Ti2AlN in P63/mmc, one F atom captured by the N monovacancy, F coordination: 6 Ti, incl. E_f(V_N) vs. elemental N, F source: HF, H2 released by PBEsol on rescaled r2SCAN geometries (remark: not checked against measurements) => solution energy without ZPE correction 4.41 eV, heat of solution with the ZPE correction calculated in r2SCAN 4.35 eV
Ge(111) capped by a monolayer of H, one on each topmost Ge, etch step (*Ge)3Ge(OCH3) + HF(g) → (*Ge)2GeF(OCH3) + *GeH (HF breaking the Ge-Ge back bond), in-plane supercell area: 1.25 nm2 by RPBE//r2SCAN+rVV10 (remark: not checked against measurements) => adsorption energy E_ads prior to reaction, with negative values for exothermic adsorption -0.30 eV, reaction energy with the separated reactants as the zero of energy 0.74 eV